With PBEsol on r²SCAN geometries, we obtain for B_Ta substitutional defect in amorphous Ta50N32O18 (mean over sites) (remark: not checked against measurements; a learned potential made the glass) a substitutional energy with respect to bulk boron and bulk tantalum of 1.53 eV.

Calculations on TS3 of the aqueous Si(NHSiH3)(NH2)2-NHSiH3 + H2O reaction assisted by NH3 (Si–N cleavage, cluster model of SiN_x) (3 further explicit waters, etchant at 1 mol/L, associative path; at this point: 2 H transfers) with B3LYP-D4/C-PCM yield an interatomic distance r(Si-N) for the bond to the departing group of 1.927 angstrom and an imaginary frequency magnitude of 900 cm^-1.

With transition-state theory with Eckart tunneling on CCSD(T)//ωB97X-D3(BJ), we obtain for the gas-phase silylation reaction SiF4 + SiH2Cl2 → SiHCl2SiF3 + HF (remark: not checked against measurements) a log10(k_∞/cm³ molecule⁻¹ s⁻¹) at 100 °C of -58.9, a log10(k_∞/cm³ molecule⁻¹ s⁻¹) at 200 °C of -49.4, a log10(k_∞/cm³ molecule⁻¹ s⁻¹) at 300 °C of -43.1 and a log10(k_∞/cm³ molecule⁻¹ s⁻¹) at 400 °C of -38.7.

Calculations on the dissociation of adsorbed CHCCHCHCHCC into adsorbed CCCHCHCHCC and H on Rh(100) with r²SCAN+rVV10//rev-vdW-DF2 (remark: the same calculation in rev-vdW-DF2 missed its lab check) yield an intrinsic activation energy of the surface step, from the adsorbed reactant of 0.88 eV.

With ωB97M-V/C-PCM//B3LYP-D4, we obtain for the aqueous cleavage of the W-O bond of WO2(OH)-OWO2OH (a cluster model of WO3) by HF2⁻ (4 further explicit waters, etchant at 1 mol/L, a path on which the metal first binds the new group) (remark: this method missed its lab check; includes the metal's uptake of water; the metal may hold too few waters; forms with a further bridge, which can be much lower, were left out) a Gibbs free energy of the reactant complex relative to the separated reactants at 25 °C of -114.4 kJ/mol, a first transition-state free energy with respect to infinitely separated reactants (tungsten–fluorine bond formation and hydrogen transfer, 25 °C) of -94.6 kJ/mol, a ΔG of the first intermediate (bond unbroken, new non-aqua ligand on the metal) vs. separated reactants at 25 °C of -136.4 kJ/mol, a ΔG(separated reactants → transition state 2) for forming the W–F bond at 25 °C of -105.2 kJ/mol, a Gibbs energy of the 2nd intermediate with respect to the infinitely separated reactants at 25 °C (bond retained, new group other than water coordinated to the metal) of -163.7 kJ/mol and a TS3 free energy referenced to the free reactants (H transfer, 25 °C) of -92.3 kJ/mol.

Calculations on the short-circuited Ir/o-Hf0.5Zr0.5O2/Ir heterostructure (polar Pca2_1 phase, all layers (111)-oriented) (6 cation planes thick, ordered alloy, fcc Ir strained to fit the film, abrupt single-domain model, polarization counted from cubic fluorite, with 1/2 N added for each outermost cation at its top interface, polarized toward the top interface) with r²SCAN+rVV10 (remark: not checked against measurements; includes any change in the interface's reconstruction) yield a nitridation energy of the stoichiometric interface (relative to N2 at 0 K, uncorrected) of 0.10 eV per N added.

Calculations on Pt at the Σ5 (210)[001] symmetric tilt grain boundary in fcc Cu (substituting for Cu 1.1 Å from the boundary plane, one solute atom per 0.86 nm²) with r²SCAN (remark: this method missed its lab check) yield a solute segregation energy, referenced to a substitutional site in bulk Cu (negative values favour segregation) of 0.13 eV.

Calculations on SiH3 adsorbed on Si-terminated IrSi(011) (axes b < a < c) precovered with 2.5 CH2CHCH2 per nm² (1.57 nm² cell) with rev-vdW-DF2 (remark: this method missed its lab check on clean surfaces) yield an energy of formation from SiH4(g) and H2(g) of -1.61 eV.

Calculations on Na_Sr–H_i in tetragonal strontium titanium oxide [#140] (charge 0, C1 but nearly Cs symmetry, local vibrational mode: the only one, mainly a stretch of O-H) with r²SCAN (remark: the perfect host has unstable modes in r2SCAN) yield a mode kinetic energy fraction on the defect H of 0.94, a fractional contribution to the kinetic energy of the mode from one oxygen atom located 0.96 Å from the defect hydrogen of 0.06 and a vibration angle of the defect's H atom with respect to the c-axis of 74 °.

Calculations on the wet-etch step in which H3PO4 in water breaks the Zr-O bond of the ZrO2 cluster model Zr(OH)3-OZr(OH)3 (1 further explicit water, etchant at 1 mol/L, a path on which the metal first binds the new group) with ωB97M-V/SMD//B3LYP-D4 (remark: this method missed its lab check; includes the metal's uptake of water; the metal may hold too few waters; forms with a further bridge, which can be much lower, were left out) yield a relative electronic energy of the pre-reactive complex (separated reactants set to zero) of -117.9 kJ/mol, an electronic energy of TS1 (Zr–O bond formation) relative to the isolated reactants of -116.4 kJ/mol, a ΔE_elec of Int1 (incoming non-aqua ligand coordinated to the metal, bond not yet cleaved) relative to infinitely separated reactants of -168.8 kJ/mol, a TS2 electronic energy (H transfer, vs. free reactants) of -139.7 kJ/mol, an electronic energy change from separated reactants to the second intermediate, in which the metal has gained a ligand other than water and the bond is still intact of -159.9 kJ/mol and an electronic energy of TS3 (Zr–O bond formation) relative to separated reactants of -147.2 kJ/mol.

Calculations on the reaction CH3CH2I* → CH2CH2I* + H* on Mo(110) precovered with 2.9 (CH3)3CN per nm² (1.75 nm² cell) with optB88-vdW//rev-vdW-DF2 (remark: the same calculation in rev-vdW-DF2 missed its lab check on clean surfaces' barriers; an adsorbed state may be short-lived; the barrier may be too high, as the path starts above the reactants' lowest state; the path may rise further; only an estimate, as no saddle converged; further bonds break past the saddle) yield a reverse reaction barrier with respect to separately adsorbed products of 0.99 eV.

With r²SCAN+rVV10, we obtain for a freestanding (110)-oriented film of rocksalt AlN (Fm-3m, 10 cation layers thick) (2×2 cell, with 2 HF taken up on each face per 46 Å² cell) (remark: not checked against measurements) an ECN of cation layer 1 from each surface, averaged over the two sides of 4.3, an ECN of cation layer 2 from each surface, averaged over the two sides of 5.9, an ECN of cation layer 3 from each surface, averaged over the two sides of 6.0, an ECN of cation layer 4 from each surface, averaged over the two sides of 6.0 and an ECN of cation layer 5 from each surface, averaged over the two sides of 6.0.

With r²SCAN+rVV10 on r²SCAN geometries, we obtain for one impact of a neutral 15 eV Ar atom on amorphous Al2O3 with no surface termination (incident along the normal, on a line that passes 0.79 Å from O 0.6 Å below the top and 0.88 Å from Al 1.2 Å below the top, slab at 0 K) (remark: not checked against measurements; one trajectory, not a mean; a learned potential made the glass) a net energy change of the relaxed slab plus any departed species at rest, relative to the pristine slab and the free projectile of 1.37 eV.

With r²SCAN, we obtain for a Si vacancy near the interface of SiO2 on 4H-SiC(11-20) (2.3 Å into the 4H-SiC from interface 1, at a site bonded to 4 C, Fermi level at the VBM of 4H-SiC, against Si) (remark: one site in one model; the defect moves or rebonds away from this site; not checked against measurements) a defect formation energy in charge state -1 of 8.51 eV.

With B3LYP-D4/C-PCM, we obtain for TS3 for H2O2 oxidation of the Si–Sn bond in SiF3–SnH3, a SiGeSn cluster model, in aqueous solution (3 further explicit waters, etchant at 1 mol/L, multistep oxidation; at this point: Sn-O forms, Si-Sn breaks, O-O breaks and H transfer) an interatomic distance r(Si-Sn) for the bond to the departing group of 2.680 angstrom and an imaginary frequency magnitude of 290 cm^-1.

With LAK on r²SCAN geometries, we obtain for AlN (P63mc) with C on 1.39% of the Al sites (6.7×10²⁰ cm⁻³) (periodic array of neutral dopants, at the undoped r2SCAN lattice, site symmetry m, no spin-orbit coupling) (remark: not checked against measurements; another form is close in energy, and other methods may prefer it) a magnetic moment per impurity atom of 1 μ_B, a μ(C) of 0.47 μ_B and a magnetization on the sites adjacent to C of 0.00 μ_B.

With CCSD(T)//ωB97X-D3(BJ), we obtain for gaseous AlCl3(thf) (name: trichloro(tetrahydrofuran)aluminium) (remark: not checked against measurements) an ionization energy without geometry relaxation of 10.93 eV and an IP_ad of 10.07 eV.

With GGA-PBEsol, we obtain for Ru24W36C40 in amorphous form (melt-quenched) (remark: some light atoms bonded to each other; not fully relaxed; a learned potential made the glass) a density of 13.6 g/cm^3.

Calculations on the reaction Sb(CH3)3(g) → Sb(CH3)2* + CH3* (dissociative adsorption; Sb(CH3)2 goes to the Ga atom and CH3 to the As atom) at the two atoms of one dimer (bare Ga and bare As) on c(4×4)α reconstruction of clean GaAs(001) (the dimer is the middle one of its block, 1.28 nm² cell) with r²SCAN+rVV10 yield a ZPE shift of the forward reaction barrier, from the adsorbed state of -0.17 eV, a change in the transition-state energy on including ZPE, versus separated reactants of -0.12 eV, a zero-point energy correction to the adsorption energy before reaction of 0.05 eV and a ΔZPE of reaction (separated reactants → product) of 0.05 eV.

Calculations on a free-standing 1.12 nm thick (0001) film of Re [P63/mmc] (5 atomic layers, 300 K, current along [11-20]) with r²SCAN (remark: not checked against measurements) yield a ballistic-limit G/W of 18.2 G₀/nm, a ballistic conductance per unit cross-sectional area of 1.27 ×10¹⁵ S/m², a conductance per unit cross section relative to bulk in the ballistic limit of 1.14 and a conductivity ratio σ/σ_bulk assuming equal, constant relaxation times of 1.28.

With B2GP-PLYP-D3(BJ)//ωB97X-D3(BJ), we obtain for gaseous YH(NMe2)2 (name: bis(dimethylamido)hydridoyttrium) (remark: not checked against measurements) an ionization energy without geometry relaxation of 7.80 eV, an IP_ad of 7.23 eV, an EA (vertical) of 0.17 eV, an electron affinity E(optimized neutral) − E(optimized anion) of 0.44 eV and a vertical detachment energy of the anion of 0.66 eV.

Calculations on a Mo atom (in Cl2MoO; bonded to O and 2 Cl, and to 2 Si and 2 Ti of the surface) of reacted MoOCl4 (split into Cl2Mo (on Si and Ti), O (on Si and Ti) and 2 × Cl (on Ti)) on bare C54-TiSi2(001) (coverage 0.64 per nm²) with r²SCAN on r²SCAN+rVV10 geometries (remark: the thin slab distorts; the surface is metastable, as it has a lower form; other products may be lower) yield a Bader effective charge of molybdenum in the ground state of 0.60 e, a Q_Bader of Mo (final state, incl. core-hole charge) of 0.23 e and an adsorbate's uptake of Bader electrons in response to core ionisation (overstates the charge transfer) of 1.27.

Calculations on the reaction Cu(hfac)(cod)* → Cu(cyclo[CH2CH2CHCHCH2CHCHCH])(hfac)* + H* on Al/Cu-terminated θ-CuAl2(101) (cod: 1,5-cyclooctadiene, hfac: hexafluoroacetylacetonate) with rev-vdW-DF2 (remark: it probably has a faster way to split; further bonds break past the saddle) yield a carbon-hydrogen distance in the activated complex (bond being broken) of 1.61 angstrom, a transition-state imaginary-mode wavenumber with immobile slab atoms, sign dropped of 1011 cm^-1, a Bader charge on the adsorbate in the transition state (net) of -2.27 e and a ZPE correction to E_a,fwd of -0.22 eV.

With HSE, we obtain for Si_B–V_B in zinc blende boron nitride (in its lowest form at each charge) (remark: not checked against measurements) a lowest of the three principal elastic dipole components, charge -1, Fermi level pinned to the VBM (positive = lattice dilation) of 12.7 eV, a P_2 (principal elastic dipole components ordered P_1 ≤ P_2 ≤ P_3, positive = expansive), q = -1, E_F = E_VBM of 23.9 eV and a largest principal value of the elastic dipole tensor in charge state -1 with the Fermi level at the VBM (positive for lattice expansion) of 24.8 eV.